{"formula": "ThBC", "sg": "Cmcm", "xc": "r2SCAN+rVV10", "volume [Å³ per atom]": 14.6}
{"formula": "LuZrO3Cl", "sg": "P4/nmm", "xc": "optB86b-vdW", "volume [Å³ per atom]": 14.0}
{"formula": "AlNaBrCl3", "sg": "Cm", "xc": "r2SCAN+rVV10", "volume [Å³ per atom]": 26.9}
{"formula": "Be8Sc3P8", "sg": "P-3m1", "xc": "r²SCAN", "volume [Å³ per atom]": 14.5}
{"formula": "NaWO3(OH)·H2O", "sg": "P21", "xc": "r2SCAN+rVV10", "volume [Å³ per atom]": 9.8}
{"formula": "AlHgS2", "sg": "P-1", "xc": "r2SCAN+rVV10", "volume [Å³ per atom]": 22.9}
{"formula": "AuYO3", "sg": "Pnma", "xc": "r²SCAN", "volume [Å³ per atom]": 13.4}
{"formula": "PdSO4", "sg": "C2/c", "xc": "r²SCAN", "volume [Å³ per atom]": 14.2}
{"formula": "Ru2Y", "sg": "P63/mmc", "xc": "PBE", "volume [Å³ per atom]": 17.9}
{"formula": "Pb2RuZr6", "sg": "P-62m", "xc": "r²SCAN", "volume [Å³ per atom]": 22.4}
{"formula": "BiPt2O4", "sg": "I41/a", "xc": "r²SCAN", "volume [Å³ per atom]": 12.8}
{"formula": "GaZnLuO4", "sg": "P2/m", "xc": "r²SCAN", "volume [Å³ per atom]": 11.9}